V_Si near the interface of Si<sub>0.75</sub>Ge<sub>0.25</sub> grown pseudomorphically on Si(001), 7.5 Å into the Si from interface 1, at a site bonded to 4 Si | TASK (remark: one site in one model; one charge is only metastable; the same calculation in HSE06 missed its lab check) | transition level above valence band of Si0.75Ge0.25 (+2/+1) -0.30 eV | transition level above valence band of Si0.75Ge0.25 (+1/0) -0.27 eV
amorphous InGaZnO4 (cooled at 270 K/ps), In atom (neighbours O at 2.02, 2.03, 2.08 and 2.12 Å; nearest metal Zn at 3.18 Å; 5.23 Å from the defect) at an O vacancy (charge +1; the missing O was bonded to 2 In and 1 Ga; nearest metals Ga at 1.8 Å, In at 2.0 Å, In at 2.5 Å, Ga at 3.5 Å and In at 3.5 Å) | HSE06 on r2SCAN geometries (remark: not checked against measurements; a learned potential made the glass; this method's Ga and In couplings were 30 to 70% too small in two measured radicals; the isotropic part lacks core polarization; this form is never the stable one in HSE06) | isotropic ¹¹⁵In hyperfine coupling 75.5 MHz | principal ¹¹⁵In hyperfine value (smallest in size) 72.1 MHz | principal ¹¹⁵In hyperfine value (middle in size) 72.4 MHz | principal ¹¹⁵In hyperfine value (largest in size) 82.0 MHz
hydrogen-terminated silicon (100) 2×1 surface with one hydrogen atom on every dimer atom, ordered monolayer of the alkene C8H8 (Si-H* + R-CH=CH2 → Si-CH2CH2R*, R = phenyl), 3.38 molecules per nm², 2 per cell | optB88-vdW on rev-vdW-DF2 geometries (remark: not checked against measurements) | reaction energy per molecule (from the uncoated surface and the gas, negative if favourable) -1.70 eV
ferroelectric orthorhombic ZrO<sub>2</sub>, Mg-on-Zr substitution | DD-RSH-CAM (remark: this charge state isn't settled) | distance from the Mg atom to its nearest neighbour, O (charge +2) 1.96 Å | displacement of the Mg atom from the lattice site (charge +2) 0.32 Å | distance from the Mg atom to its nearest neighbour, O (charge 0) 1.97 Å | displacement of the Mg atom from the lattice site (charge 0) 0.31 Å | distance from the Mg atom to its nearest neighbour, O (charge -2) 2.07 Å | displacement of the Mg atom from the lattice site (charge -2) 0.12 Å
ruthenium (0001) surface with a quarter of its top-layer atoms replaced by gold | PBEsol (remark: the added element's arrangement is assumed) | work function 5.24 eV
bare RuAl(110) surface, O atom (bonded to C, and to 2 Al and Ru of the surface) of intact adsorbed acetone, coverage 1.00 per nm² | r2SCAN ΔSCF on r2SCAN+rVV10 geometries (remark: not checked against measurements) | core-level O 1s binding-energy shift (relative to O bonded to C in gaseous acetone, after adding the adsorbate-free surface's work function) -1.29 eV | initial-state part of the O 1s shift (relative to O bonded to C in gaseous acetone, after adding the adsorbate-free surface's work function) 2.59 eV | final-state (screening) part of the O 1s shift (relative to O bonded to C in gaseous acetone, after adding the adsorbate-free surface's work function) -3.88 eV
quartz (SiO<sub>2</sub>) (P3<sub>2</sub>21, trigonal), missing O atom, net spin 0 μB at charge 0 and 1 μB at charge -1 | HISS (remark: the same atoms are lower as another defect; such barriers missed their lab check, and real ones can be far lower) | classical capture barrier from the configuration-coordinate curves (electron capture at charge 0) 0.35 eV
amorphous In-Ga-Zn oxide (In:Ga:Zn = 2:1:1), O atom (bonded to 2 In and 1 Ga; 3.47 Å from the defect) at an O vacancy holding one H (charge -1; as H on metal; the missing O was bonded to 3 In and 1 Zn; nearest metals Zn at 1.9 Å, In at 2.2 Å, In at 2.2 Å, In at 2.8 Å and Zn at 3.5 Å) | LAK on r2SCAN geometries (remark: such values missed their lab check; a learned potential made the glass; it may ionize in a larger cell; metals trap two of the electrons, and in HSE06 such forms are almost never as stable as charge +1) | quadrupole coupling C_Q of ¹⁷O 3.67 MHz
HBr on the Si/Ti-terminated C54 TiSi<sub>2</sub>(131) surface (a < b < c setting) | detailed balance with unit sticking on rev-vdW-DF2 (remark: this method missed its lab check on binding energies; some starts fell apart, so it may be short-lived) | log10 of the desorption rate constant in s⁻¹ (200 °C) 12.5 | log10 of the desorption rate constant in s⁻¹ (300 °C) 12.8 | log10 of the desorption rate constant in s⁻¹ (400 °C) 13.0
hafnium oxide (HfO<sub>2</sub>) (Pca2<sub>1</sub>, orthorhombic), oxygen–hafnium divacancy, charge -1, spin 1/2, on the O site with 3 Hf at a mean 2.10 Å, about C1 symmetry, nucleus: Hf with 7 O at 2.06 to 2.25 Å, 3.79 Å from the atom with the most spin | PBEsol on HSE06 geometries (remark: this charge is never the stable one; the electron may be partly the host's own; the isotropic part lacks core polarization) | isotropic ¹⁷⁷Hf hyperfine coupling a -7.57 MHz | axial ¹⁷⁷Hf hyperfine coupling b (A∥ = a + 2b) 1.30 MHz
Rh–(cyclic CCHCHCHCH) fragment on the Rh(111) surface | RPBE//rev-vdW-DF2 (remark: the same calculation in rev-vdW-DF2 missed its lab check) | formation energy (against Rh(s), CH4(g) and H2(g)) 7.24 eV
amorphous 1:2:1 indium-gallium-zinc oxide, O atom (bonded to 1 In, 1 Ga and 2 Zn; 3.17 Å from the defect) at an O vacancy holding two H (charge 0; as two H on metals; the missing O was bonded to 1 In, 2 Ga and 1 Zn; nearest metals Zn at 1.9 Å, Ga at 2.0 Å, In at 2.2 Å, Ga at 3.0 Å and Ga at 3.2 Å) | r2SCAN (remark: such values missed their lab check; a learned potential made the glass; includes a lasting rearrangement of the glass) | quadrupole coupling C_Q of ¹⁷O 2.91 MHz | field-gradient asymmetry η 0.38